Calculated properties

Sn3O4 (P42/mbc) by r2SCAN + spin-orbit coupling -> intrinsic carrier density at 900 K 1.1e+15 cm^-3
K2MoF5 (C2/c) by r2SCAN+U shifted to the HSE06 gap -> threshold energy for direct absorption of 10 per micrometer 5.14 eV
Cu2AlCl6 (Ibam) by HSE06 hybrid DFT -> largest sphere-integrated Cu moment magnitude 0.49 Bohr magnetons
Zr5Ir (C2/m) by r2SCAN meta-GGA -> iridium electric field gradient (Vzz) -13.2 ×10²¹ V/m², EFG asymmetry (Ir) 0.43, absolute value of eQV_zz/h at the iridium nucleus 259 MHz, highest ν_NQR(Ir) 134 MHz
AuIrS2 (P2/c) by r2SCAN meta-GGA -> absolute value of eQV_zz/h at the iridium nucleus 271 MHz, highest ν_NQR(Ir) 138 MHz
Cs6Br5 (C2/m) by r2SCAN+rVV10 -> nearest-neighbour bond length d(Cs–Br) 3.61 Å
spinel FeCr2S4 (Fd-3m) by r2SCAN meta-GGA -> sulfur electric field gradient (Vzz) 1.08 ×10²¹ V/m², EFG asymmetry (S) 0.29, absolute value of eQV_zz/h at the sulfur nucleus 1.81 MHz, highest ν_NQR(S) 0.918 MHz
La2Ag3AuSn4 (P-4m2), 197Au Mössbauer effect by r2SCAN meta-GGA -> QS(Au) -0.81 mm/s, gold electric field gradient (Vzz) -7.61 ×10²¹ V/m², EFG asymmetry (Au) 0.00
LaY3Ru (P-1) by r2SCAN meta-GGA -> Drude plasma frequency 1.51 eV, vF,rms 1.78 ×10⁵ m/s, ρ0 × λ 41.8 ×10⁻¹⁶ Ω m², minimum plasma frequency 1.35 eV, maximum plasma frequency 1.69 eV, ρ × λ (best axis) 33.8 ×10⁻¹⁶ Ω m²
La6Pt5Au (C2/m), 197Au Mössbauer effect by r2SCAN meta-GGA -> QS(Au) 0.13 mm/s, gold electric field gradient (Vzz) 1.14 ×10²¹ V/m², EFG asymmetry (Au) 0.82
K2NiF4-type Ba2PbO4, free holes by HSE06 + spin-orbit coupling -> maximum power factor divided by relaxation time at 300 K 46 ×10¹⁰ W/(m K² s), maximum power factor divided by relaxation time at 600 K 66 ×10¹⁰ W/(m K² s), maximum power factor divided by relaxation time at 900 K 73 ×10¹⁰ W/(m K² s)
Cs4Au2O (C2/m), 197Au Mössbauer effect by r2SCAN meta-GGA -> QS(Au) 0.43 mm/s, gold electric field gradient (Vzz) 4.00 ×10²¹ V/m², EFG asymmetry (Au) 0.12
AgCu3Ni4O12 (Im-3) by r2SCAN meta-GGA -> magnon stiffness 1130 meV Å², exchange stiffness 5.1 pJ/m
Ti2NbIn2 (C2/m) by r2SCAN meta-GGA (remark: The state that began with all its spins parallel has lost its moments, and lies 6.4 meV per spin above this order in r2SCAN, which is far less than parallel spins do in the model. So its spins don't follow the model, and none of these values can be relied on) -> maximum spin-wave velocity 43 km s⁻¹
ReNCl4 (I4) by r2SCAN+rVV10 -> rms thermal displacement of Re atoms parallel to c at 298 K 0.084 Å, r.m.s. amplitude of thermal vibration of Re transverse to the c-axis at T = 298 K 0.120 Å, rms thermal displacement of N atoms parallel to c at 298 K 0.088 Å, r.m.s. amplitude of thermal vibration of N transverse to the c-axis at T = 298 K 0.156 Å, rms thermal displacement of Cl atoms parallel to c at 298 K 0.170 Å, r.m.s. amplitude of thermal vibration of Cl transverse to the c-axis at T = 298 K 0.137 Å
Ca2EuIrO6 (R-3), 193Ir Mössbauer spectrum by r2SCAN meta-GGA -> isomeric shift of iridium referred to Ir metal 0.09 mm/s, QS(Ir) -0.57 mm/s, iridium electric field gradient (Vzz) -3.67 ×10²¹ V/m², EFG asymmetry (Ir) 0.00
In2WO6 (P42/mnm) by r2SCAN + spin-orbit coupling -> undoped conductivity σ along lattice vector a divided by scattering time τ at 900 K 1.5e-05 ×10¹⁸ per Ω m s, ratio of c-axis electrical conductivity to relaxation time at 900 K without doping 3.2e-05 ×10¹⁸ per Ω m s
Co2ZnSi (Fm-3m) by r2SCAN + spin-orbit coupling -> m_orb(Co) for M ∥ c 0.020 Bohr magnetons, orbital moment per Co atom (M ∥ a) 0.024 Bohr magnetons
CaPtAl (Pnma) by r2SCAN meta-GGA -> position of the lowest plasmon resonance 12.60 eV, width of the photon-energy range with hyperbolic dispersion 0.00 eV
Ag4TiSe4 (I-42m) by HSE06 + spin-orbit coupling -> intrinsic S at T = 900 K (DOS scattering model) 462 uV/K
Co2PdPt4Cu (P4mm) by r2SCAN + spin-orbit coupling -> magnetic anisotropy energy density 3.77 MJ/m³, magnetocrystalline anisotropy energy 1.3 meV per magnetic atom, μ₀H_a 16 T, κ (magnetic hardness) 3.72, theoretical limit of the magnetic energy product (BH)_max 68 kJ/m³
SrRu2IrGa4 (R-3m) by r2SCAN meta-GGA -> iridium electric field gradient (Vzz) -5.01 ×10²¹ V/m², EFG asymmetry (Ir) 0.00, absolute value of eQV_zz/h at the iridium nucleus 98.8 MHz, highest ν_NQR(Ir) 49.4 MHz
Y6Rh2O (P21/c) by r2SCAN meta-GGA -> rhodium electric field gradient (Vzz) 10.8 ×10²¹ V/m², EFG asymmetry (Rh) 0.35, oxygen electric field gradient (Vzz) -1.06 ×10²¹ V/m², EFG asymmetry (O) 0.76, absolute value of eQV_zz/h at the oxygen nucleus 0.657 MHz, highest ν_NQR(O) 0.181 MHz
CsHgF2 (P21/c) by r2SCAN meta-GGA -> absolute value of eQV_zz/h at the mercury nucleus 373 MHz, highest ν_NQR(Hg) 189 MHz